{"compound": "SiSn", "space_group": "P6_3mc, hexagonal", "method": "r²SCAN", "calculated minimum vertical band gap [eV]": 0.602}